Calculated properties

Crystal, Space group, System, Method, Remark, Result
monoclinic HfO2, P21/c, "(S_O + C_O) complex, charge +2, on the O site with 3 Hf at 2.04 to 2.14 Å", r2SCAN, such values missed their lab check, "O 1s binding energy shift relative to defect-free bulk in the initial-state approximation (single atom 2.0 Å from the defect centre) 2.12 eV; O 1s binding energy shift relative to defect-free bulk in the initial-state approximation (single atom 2.7 Å from the defect centre) 0.32 eV; O 1s binding energy shift relative to defect-free bulk in the initial-state approximation (single atom 3.0 Å from the defect centre) 0.66 eV; O 1s binding energy shift relative to defect-free bulk in the initial-state approximation (single atom 3.1 Å from the defect centre) 0.20 eV; O 1s binding energy shift from the defect-free crystal in the initial-state approximation, for one atom 3.3 Å from the defect centre (lower value of 2 site types at this distance) 0.22 eV; initial-state O 1s core-level binding energy shift relative to the pristine crystal for an atom 3.3 Å from the defect center (higher value of 2 inequivalent site types at that distance) 0.63 eV"
HfZrO4, Pc, "N on O's site next to Sc on Hf's site, polar orthorhombic phase, Hf and Zr in alternate (001) planes, charge +2, on the O site with 2 Hf at 2.04 to 2.13 Å and 1 Zr at 2.17 Å", r2SCAN, such values missed their lab check, O 1s binding energy shift relative to defect-free bulk in the initial-state approximation (single atom 5.0 Å from the defect centre) 0.49 eV
zircon-type HfSiO4, -, "(V_O + Si_Hf) complex, charge +2", r2SCAN, such values missed their lab check, "initial-state E_B(defective) − E_B(pristine) for O 1s, averaged over 2 atoms 3.6 Å from the defect center 0.27 eV; initial-state E_B(defective) − E_B(pristine) for O 1s, averaged over 2 atoms 3.9 Å from the defect center 0.66 eV; O 1s binding energy shift from the defect-free crystal in the initial-state approximation, for one atom 4.9 Å from the defect centre (lower value of 2 site types at this distance) 0.94 eV; initial-state O 1s core-level binding energy shift relative to the pristine crystal for an atom 4.9 Å from the defect center (higher value of 2 inequivalent site types at that distance) 1.41 eV"
hexagonal La2O3, P-3m1, "Ge on La's site next to Hf on La's site, charge +2", r2SCAN, such values missed their lab check, "O 1s binding energy shift relative to defect-free bulk in the initial-state approximation (single atom 0.9 Å from the defect centre) 1.12 eV; O 1s binding energy shift relative to defect-free bulk in the initial-state approximation (single atom 2.2 Å from the defect centre) 0.96 eV; initial-state E_B(defective) − E_B(pristine) for O 1s, averaged over 2 atoms 2.5 Å from the defect center 0.39 eV; oxygen 1s initial-state chemical shift in binding energy, referenced to the perfect lattice and averaged over the 2 atoms in the lower-valued of 2 distinct sets lying 3.0 Å from the centre of the defect 0.47 eV; initial-state ΔE_B(O 1s) w.r.t. perfect crystal (avg. of 2 atoms at r = 3.0 Å from defect center, higher-valued of 2 site types at this r) 1.14 eV; O 1s binding energy shift relative to defect-free bulk in the initial-state approximation (single atom 3.8 Å from the defect centre) 0.68 eV"
beta-Ga2O3, C2/m, "Mg on Ga's site next to S on O's site, charge +3, on the O site with 3 Ga at 1.84 to 1.94 Å and the Ga site with 6 O at 1.94 to 2.07 Å", r2SCAN, such values missed their lab check, "initial-state O 1s core-level binding energy shift relative to the pristine crystal for an atom 3.1 Å from the defect center (higher value of 2 inequivalent site types at that distance) 1.14 eV; O 1s binding energy shift from the defect-free crystal in the initial-state approximation, for one atom 3.3 Å from the defect centre (lower value of 2 site types at this distance) 0.76 eV; initial-state O 1s core-level binding energy shift relative to the pristine crystal for an atom 3.3 Å from the defect center (higher value of 2 inequivalent site types at that distance) 1.03 eV; O 1s binding energy shift relative to defect-free bulk in the initial-state approximation (single atom 3.6 Å from the defect centre) 1.19 eV"
monoclinic ZrO2, -, "(Nb_Zr + Ca_Zr) complex, charge -1", r2SCAN, such values missed their lab check, O 1s binding energy shift relative to defect-free bulk in the initial-state approximation (single atom 4.2 Å from the defect centre) -0.43 eV